Calculated properties

MACE-MPA-0+D3(BJ) (machine-learned potential) run on ordered In0.5Ga0.5S (P3m1) (remark: without LO-TO splitting) finished: highest zone-center phonon frequency = 324 cm-1